Formula; Space group; System; Theory; Result
Ta2MoO8; Cmm2; at 5 GPa; HSE06@PBE; calculated VBM–CBM gap 3.01 eV
monoclinic Ag2P2Se7; C2/m; -; MACE-MPA-0 (machine-learned potential); formation enthalpy 0.11 eV per atom
MgHg5Se6; R32; -; MGGAC; "energy at which optical absorption first reaches 10 per micrometre 2.007 eV; reflectance (589 nm) 25.75 %; 589 nm refractive index 2.952; 589 nm extinction coefficient 0.535; 193 nm refractive index 1.958; 193 nm extinction coefficient 1.354"
hexagonal Ti2FeN; P63/mmc; -; TM; "N(E) within ~0.2 eV of EF 0.475 states/eV per atom; spin polarisation in the vicinity of the Fermi level 18.02 %; maximum local spin moment 1.379 Bohr magnetons"